Calculated properties

| crystal | space group | functional | remark | bulk over shear modulus | longitudinal sound speed [km/s] | transverse sound speed [km/s] | mean sound speed [km/s] | Debye temperature [K] | minimum lattice thermal conductivity [W/(m K)] |
|---|---|---|---|---|---|---|---|---|---|
| MgZn2-type TmRu₂ | - | r2SCAN meta-GGA | metallic, and in good metals electrons carry most of the heat | 4.26 | 4.52 | 1.91 | 2.16 | 250 | 0.70 |
| CaBi₆O₄(PO₄)₄ | P-1, triclinic | r2SCAN meta-GGA | - | 1.71 | 4.24 | 2.43 | 2.70 | 337 | 0.89 |
| DyRuB₂ | Pnma, orthorhombic | r2SCAN meta-GGA | metallic, and in good metals electrons carry most of the heat | 1.69 | 6.04 | 3.48 | 3.86 | 497 | 1.4 |
| BaPdRhO₆ | P312, trigonal | r2SCAN meta-GGA | - | 2.75 | 5.11 | 2.53 | 2.84 | 343 | 0.93 |